With r2SCAN+U, we obtain for Mg₂TiO₃ (space group P31m) (spin-unpolarized) a mass density of 4.20 g/cc.
Calculations on TiVAl₄ (space group P4/nmm) with DFT (r2SCAN) yield a mass density of 3.82 g/cc, a cohesion energy of 4.29 eV/atom and a density of states at the Fermi level of 0.50 per eV per atom.
With r2SCAN+U+rVV10, we obtain for CuCrF₈ (space group I4/m) a mass density of 3.36 g/cc and an energy relative to competing phases of 24 meV/atom.
With DFT (r2SCAN), we obtain for Al₂WO₅ (space group Pnnm) a mass density of 5.56 g/cc, an energy relative to competing phases of 152 meV/atom and a cohesion energy of 6.38 eV/atom.